Calculated properties

We ran PBE0-D3(BJ)//ωB97X-D3(BJ) on the gas-phase dissociative electron attachment e⁻ + GeCl3(NiPr2) → GeCl3⁻ + NiPr2 (remark: not checked against measurements) and found that its minimum energy thermochemically required for the reaction at 0 K is -0.86 eV. We ran PBE0-D3(BJ)//ωB97X-D3(BJ) on the gas-phase dissociative electron attachment e⁻ + Ge(allyl)2 → Ge(allyl) + allyl⁻ (remark: not checked against measurements) and found that its minimum energy thermochemically required for the reaction at 0 K is 1.53 eV. When gas-phase C6H6⁺ formation via e⁻ + Mo(C6H6)(CO)2 → Mo(CO)2 + C6H6⁺ + 2e⁻ is calculated with ωB97M-V//ωB97X-D3(BJ) (remark: not checked against measurements; a ground state's spin is unsure), the minimum energy thermochemically required for the reaction at 0 K is 12.04 eV. When the gas-phase dissociative electron attachment e⁻ + MoCp(OMe)2 → MoCp(OMe) + OCH3⁻ is calculated with B2GP-PLYP-D3(BJ)//ωB97X-D3(BJ) (remark: not checked against measurements), the minimum energy thermochemically required for the reaction at 0 K is 1.73 eV. We ran r²SCAN-D4//ωB97X-D3(BJ) on the gas-phase dissociative ionization e⁻ + GeH2Me2 → GeH2Me⁺ + CH3 + 2 e⁻ (remark: not checked against measurements) and found that its minimum energy thermochemically required for the reaction at 0 K is 10.54 eV. We ran ωB97M-V//ωB97X-D3(BJ) on the electron-induced heterolytic dissociation InH3(NH3) → InH3⁻ + NH3⁺ in the gas phase (remark: not checked against measurements) and found that its minimum energy thermochemically required for the reaction at 0 K is 10.32 eV. When ion-pair production in the gas phase (e + IrCl(NH2) → IrCl⁺ + NH2⁻ + e) is calculated with PBE0-D3(BJ)//ωB97X-D3(BJ) (remark: not checked against measurements; a ground state's spin is unsure), the minimum energy thermochemically required for the reaction at 0 K is 11.89 eV. We ran r²SCAN-D4//ωB97X-D3(BJ) on gas-phase PF3⁺ formation via e⁻ + Mo(CO)3(PF3) → Mo(CO)3 + PF3⁺ + 2e⁻ (remark: not checked against measurements) and found that its minimum energy thermochemically required for the reaction at 0 K is 12.50 eV. When the gas-phase dissociative ionization e⁻ + MoOCl(NMe2) → MoCl(NMe2) + O⁺ + 2 e⁻ is calculated with B2GP-PLYP-D3(BJ)//ωB97X-D3(BJ) (remark: not checked against measurements; a ground state's spin is unsure), the minimum energy thermochemically required for the reaction at 0 K is 20.39 eV. We ran ωB97M-V//ωB97X-D3(BJ) on the gas-phase dissociative electron attachment e⁻ + MeN=CH2 → CH3NCH⁻ + H (parent molecule: N-methylmethanimine) (remark: not checked against measurements) and found that its minimum energy thermochemically required for the reaction at 0 K is 3.53 eV. We ran r²SCAN-D4//ωB97X-D3(BJ) on the gas-phase dissociative electron attachment e⁻ + GeCl3(O2CH) → GeCl3⁻ + O2CH (remark: not checked against measurements) and found that its minimum energy thermochemically required for the reaction at 0 K is -0.30 eV. We ran B2GP-PLYP-D3(BJ)//ωB97X-D3(BJ) on the gas-phase dissociative ionization e⁻ + B(SH)2 → B(SH) + SH⁺ + 2 e⁻ (remark: not checked against measurements) and found that its minimum energy thermochemically required for the reaction at 0 K is 13.80 eV. When the gas-phase electron-impact dissociative ionization e + HfCl(NH2)2 → HfCl(NH2)⁺ + NH2 + 2e is calculated with PBE0-D3(BJ)//ωB97X-D3(BJ) (remark: not checked against measurements), the minimum energy thermochemically required for the reaction at 0 K is 11.23 eV. We ran r²SCAN-D4//ωB97X-D3(BJ) on the gas-phase dissociative electron attachment e⁻ + nPrNH2 → CH3CH2CH2NH⁻ + H (parent molecule: propylamine) (remark: not checked against measurements) and found that its minimum energy thermochemically required for the reaction at 0 K is 3.51 eV. When the gas-phase dissociative electron attachment e⁻ + SnMeEt → SnEt⁻ + CH3 is calculated with ωB97M-V//ωB97X-D3(BJ) (remark: not checked against measurements), the minimum energy thermochemically required for the reaction at 0 K is 1.51 eV. When the gas-phase ion-pair formation e⁻ + MoCl(OEt) → Mo(OEt)⁺ + Cl⁻ + e⁻ is calculated with CCSD(T)//ωB97X-D3(BJ) (remark: not checked against measurements), the minimum energy thermochemically required for the reaction at 0 K is 7.81 eV.